According to the study of adsorption in HSE06 (starting from r2SCAN's structures), the (100) BeMgSi₂P₄ surface (space group I4̄, tetragonal) has a DFT-HSE06 adsorption energy of atomic oxygen of -2.06 eV, a DFT-HSE06 adsorption energy of atomic sulfur of -1.98 eV and a difference in adsorption energies (O minus S) at the HSE06 level of -0.08 eV.